Calculated properties

- Pd₂GeSi(110) surface in P4mm, tetragonal, 14.5 Å thick film: hybrid DFT (HSE06) (remark: doubtful) work function φ 4.7 eV
- CaYPd₄Al₂(112̄0) surface in P6̄m2, hexagonal, 4.3 Å thick film: HSE12s work function φ 3.6 eV
- CoWP₂(112̄0) surface in P6₃/mmc, hexagonal, 6.5 Å thick film: DFT-PBEsol work function φ 5.0 eV
- TiBi₄(001) surface in C2/c, monoclinic, 9.0 Å thick film: r2SCAN+SOC work function φ 4.1 eV
- SrZnGa(112̄0) surface in P6₃/mmc, hexagonal, 4.5 Å thick film: DFT (r2SCAN) (remark: doubtful) work function φ 3.1 eV
- AuAl(100) surface in Pnma, orthorhombic, 9.3 Å thick film: r2SCAN+SOC work function φ 4.2 eV
- Nb₃Ru(010) surface in Immm, orthorhombic, 9.0 Å thick film: optB88-vdW work function φ 4.7 eV
- Ba₂AuSi(112̄0) surface in R3m, rhombohedral, 4.4 Å thick film: DFT-PBEsol work function φ 2.6 eV
- MnAu2Zn in Fm-3m, (110) surface, 8.9 Å film: hybrid DFT (HSE06) work function φ 4.5 eV
- Ta₃W₂Mo₂(001) surface in P1̄, triclinic, 11.9 Å thick film: TM work function φ 4.4 eV
- Ti₂Ni₃(001) surface in Cmcm, orthorhombic, 6.4 Å thick film: hybrid DFT (HSE06) work function φ 4.1 eV
- BaGa₅, slab cut parallel to the (101̄0) plane, thickness: approx. 8 Å: hybrid DFT (HSE06) work function φ 4.0 eV